Computed values

Ag2Se (disilver selenide) [Pn-3m] by PBE -> ρ_calc 5.25 g/cm³, decomposition energy (negative if stable) 79 meV atom⁻¹, E_coh per atom 2.57 eV/atom; vs measured: Ag2Se (P212121): density 8 g/cm³, cohesive energy 2.91 eV per atom (heats of formation)